{"compound": "Al-terminated Al3Ti(110) with N at the transition state for inward diffusion", "system": "adsorbed N at 5.7 nm⁻² (4/cell), least-bound atom only, rest left on the surface, connecting its best site in the top 2.15 Å with its best site 2.15–5 Å into the slab", "method": "rev-vdW-DF2", "N height above the topmost atoms of the clean surface [Å]": -0.82, "nearest-neighbor N–Ti distance [Å]": 1.86, "nearest-neighbor N–Al distance [Å]": 1.92, "distance from N to its nearest N neighbor in the adlayer [Å]": 2.77, "Bader charge on N [e]": -2.19}